Si transport along the Σ11 (113)/[1-10] symmetric tilt grain boundary in face-centred cubic Ir by DFT (r2SCAN) (remark: this method missed its lab check) → ΔE<sub>seg</sub> (reference: most stable solute site in bulk Ir, negative = segregation favored) -0.54 eV